First-principles data

Ti2Mo3Si3 (space group I4/m), (001) surface by r2SCAN meta-GGA -> work function 3.97 eV
IrZn4 (110) surface (space group I4/m) by r2SCAN meta-GGA -> work function 3.66 eV
Zr5CuBi3 (11-20) surface (space group P6_3/mcm) by r2SCAN meta-GGA -> work function 3.93 eV
ZrB4 (111) surface (space group P4/mbm) by r2SCAN+rVV10 -> work function 3.70 eV
RbAu3Ga2 (space group Pnma), (110) surface by r2SCAN meta-GGA -> work function 3.52 eV
Fe3Co4Si (space group I4/mmm), (100) surface by r2SCAN meta-GGA -> work function 4.87 eV
Y6GaSe2S3 (131) surface (space group C2/m) by r2SCAN+rVV10 -> work function 2.78 eV
Fe2Ni3 (space group C2/m), (110) surface by r2SCAN meta-GGA -> work function 4.03 eV
hcp rhenium (0001) surface by r2SCAN+rVV10 -> work function 5.09 eV [experiment: work function = 5.59 eV (single crystal, (0001) face)]
MnFe4Ga (space group P3m1), (11-20) surface by r2SCAN meta-GGA -> work function 4.46 eV
Zr2TaB6 (21-31) surface (space group P6/mmm) by r2SCAN meta-GGA -> work function 3.90 eV
Y3AgN (211) surface (space group Pm-3m) by r2SCAN meta-GGA -> work function 2.93 eV